{"compound": "HfTiSi₂O₈", "space_group": "I-4m2", "system": "neutral Ti antisite on the Si site (Ti_Si) (site 2 of 2), 36 atoms per supercell", "method": "DFT (PBE)", "computed widest gap near the Fermi level [eV]": 2.530, "computed gap between filled and empty levels [eV]": 2.530}
{"compound": "β-NaBH₄", "space_group": "P4₂/nmc", "system": "neutral vacant H site (Va_H), 24 atoms per supercell", "method": "PBE0@PBE", "remark": "doubtful", "computed widest gap near the Fermi level [eV]": 3.264}
{"compound": "SnGe₂SiO₈", "space_group": "Imm2", "system": "B dopant on a Ge site (B_Ge) (site 2 of 2), B doping level: 25%", "method": "HSE03", "computed widest gap near the Fermi level [eV]": 2.889, "computed gap between filled and empty levels [eV]": 0.271, "largest spin moment on one atom [μB]": 0.313}
{"compound": "CoSbS", "space_group": "P2₁3", "system": "neutral S antisite on the Sb site (S_Sb), 24 atoms per supercell", "method": "DFT (PBE)", "computed widest gap near the Fermi level [eV]": 0.357, "computed gap between filled and empty levels [eV]": 0.000, "lab value": "undoped CoSbS (pararammelsbergite type, Pbca): band gap = 0.5 eV (thermal gap, from data above 600 K, resistivity vs temperature)"}
{"compound": "Y₂GaInN₄", "space_group": "R-3m", "system": "neutral In antisite on the Ga site (In_Ga), 32 atoms per supercell", "method": "DFT (PBEsol)", "computed widest gap near the Fermi level [eV]": 1.787, "computed gap between filled and empty levels [eV]": 1.787}
{"compound": "sulvanite Cu₃NbS₄", "space_group": "P-43m", "method": "HSEsol", "computed widest gap near the Fermi level [eV]": 2.591, "computed gap between filled and empty levels [eV]": 2.591}
{"compound": "2H-SiC", "system": "Sb dopant on a Si site (Sb_Si), biaxial ε_∥ = -0.75% on (0001), 25% Sb", "method": "PBE0", "computed widest gap near the Fermi level [eV]": 1.546, "computed gap between filled and empty levels [eV]": 1.546, "net spin moment of the cell [μB]": 0.995, "largest spin moment on one atom [μB]": 0.354, "lab value": "undoped SiC (2H, P63mc): band gap = 3.2 eV"}
{"compound": "Na3AlP2", "space_group": "C2/c", "system": "neutral Al vacancy, 24-atom cell", "method": "hybrid DFT (HSE06)", "computed widest gap near the Fermi level [eV]": 1.012, "computed gap between filled and empty levels [eV]": 0.342, "net spin moment of the cell [μB]": 3, "largest spin moment on one atom [μB]": 0.299}
{"compound": "Bi2VAsO8", "space_group": "C2", "system": "neutral H interstitial, 24-atom cell", "method": "hybrid DFT (HSE06)", "remark": "doubtful", "computed widest gap near the Fermi level [eV]": 2.604}
{"compound": "2H-MoSe₂", "space_group": "P6₃/mmc", "system": "neutral vacant Se site (Va_Se), 24 atoms per supercell", "method": "PBE0@PBE", "computed widest gap near the Fermi level [eV]": 1.402, "computed gap between filled and empty levels [eV]": 1.402, "lab value": "undoped MoSe2 (P63/mmc): band gap = 1.09 eV"}
{"compound": "cubic AlAs", "method": "HSE06@PBE", "computed widest gap near the Fermi level [eV]": 2.089, "computed gap between filled and empty levels [eV]": 2.089, "lab value": "band gap = 2.15 eV (zincblende, 300 K, indirect)"}
{"compound": "high-temperature tetragonal NbPO₅", "system": "Ge dopant on a P site (Ge_P), 1/4 substitution", "method": "DFT (LDA)", "computed widest gap near the Fermi level [eV]": 3.403, "computed gap between filled and empty levels [eV]": 0.000}